Crystal  System  Method  Remark  Result
amorphous 3:2:1 indium-gallium-zinc oxide  O atom (of those within 4 Å) whose 1s level changes most at an O vacancy holding one H (charge +1)  LAK ΔSCF on r²SCAN geometries  not checked against measurements; a learned potential made the glass; without the cell's charged background, about 0.2 eV higher per unit of positive charge; some sites include a lasting rearrangement of the glass  ΔE_B(O 1s) averaged over the 3 sites with a first coordination shell of 1 In and 2 Ga, measured from the mean O value in the film without defects -0.27 eV; O 1s ⟨ΔE_b⟩ over the 3 sites with bonds to 1 In, 2 Ga and 1 Zn (zero at the mean O binding energy of the film without defects) 0.94 eV
bixbyite-phase In2O3(111) after hydroxylation, with 3.4 OH/nm² in bridging positions  C atom (in C8H24N4Ta; bonded to 3 H and N; one of 8 alike) of the adsorbed product of the step O-H* + Ta(NMe2)5 → O-Ta(NMe2)4* + HNMe2, surface coverage 0.56 nm⁻²  HSE06 ΔSCF on r²SCAN+rVV10 geometries  not checked against measurements; the product may have lower forms  carbon 1s core-level binding-energy shift relative to C bonded to 3 H and N in gaseous Ta[N(CH3)2]5 -0.50 eV
second intermediate in the aqueous cleavage of the Si-N bond of Si(NHSiH3)2F-NHSiH3 (a cluster model of silicon nitride) by water (helped by acetic acid)  3 further explicit waters, etchant at 1 mol/L, associative path; at this point: adduct  ωB97M-V/SMD//B3LYP-D4  -  WBI of the Si–N bond to the leaving group 0.53; IAO partial charge of the central Si 1.79 e; net atomic charge of the leaving N from IAO population analysis -0.97 e; Si-O Wiberg bond order (new bond) 0.46
N-vacancy–2H complex near the interface of a Si3N4 overlayer on Si(001)  0.3 angstroms inside the Si3N4 (amorphous) from interface 1  HSE06  one site in one model; the passivant doesn't stay bonded at the defect; this method missed its lab check  Fermi contact coupling of 29Si at the atom carrying the most spin, charge state +2 -1133.6 MHz